Task: estimate the DFT (LDA) result for Pd6InSb in P-6m2.
Answer: N(E) within ~0.2 eV of EF 0.396 states/eV per atom

Task: estimate the MS0 result for 1T-ZrTe2 in P-3m1 (ε_[1-100] = +4.5%, uniaxial).
Answer: N(E) within ~0.2 eV of EF 0.213 states/eV per atom and Fermi-surface average of vF 3.718 10⁵ m/s

Task: estimate the DFT-PBEsol result for ZrTiCo2Cu2In2 in P-4m2 (biaxial ε∥ = -0.8%, (110) plane).
Answer: N(E) within ~0.2 eV of EF 0.910 states/eV per atom, energy relative to the unstrained structure 0.985 meV/atom and avg. in-plane stress (+ = tension) -1.273 GPa

Q: What does DFT-HSE06 give for ZrWIr6 in P-6m2?
A: The N(E) within ~0.2 eV of EF is 0.290 states/eV per atom.

Task: estimate the rMS-RPBEl result for CaRh2GaSi in I4mm (under 5 GPa pressure).
Answer: N(E) within ~0.2 eV of EF 0.399 states/eV per atom

Q: What does PBEsol+SOC give for BaCuGe3 in I4mm?
A: The N(E) within ~0.2 eV of EF is 0.209 states/eV per atom.

Task: estimate the DFT-PBEsol result for ScHf3Zr2 in P-62m.
Answer: N(E) within ~0.2 eV of EF 0.650 states/eV per atom, polycrystalline shear modulus in the Voigt-Reuss-Hill approximation 54.67 GPa, Hill-averaged Young's modulus 138.6 GPa, elastic modulus C11 174.6 GPa, elastic modulus C12 53.96 GPa and elastic modulus C13 63.42 GPa

Q: What does WC give for Zr2Si2TeSe in P4mm (biaxial ε∥ = +2%, (110) plane)?
A: The N(E) within ~0.2 eV of EF is 0.187 states/eV per atom.

Q: What does AM05 give for Cu2IrGa in P4/mmm?
A: The N(E) within ~0.2 eV of EF is 0.286 states/eV per atom and the Fermi-surface average of vF is 6.253 10⁵ m/s.

Q: What does WC give for PtNi5 in P-6m2?
A: The N(E) within ~0.2 eV of EF is 2.003 states/eV per atom, the spin polarization near EF is -81.55 % and the maximum spin magnetic moment on a single atom is 0.734 Bohr magnetons.

Task: estimate the AM05 result for WC-type ZrSe in P-6m2.
Answer: N(E) within ~0.2 eV of EF 0.113 states/eV per atom

Task: estimate the WC result for Ta3Mg in P4/mmm (on the lattice of Ta3In).
Answer: N(E) within ~0.2 eV of EF 0.824 states/eV per atom and Fermi-surface average of vF 3.777 10⁵ m/s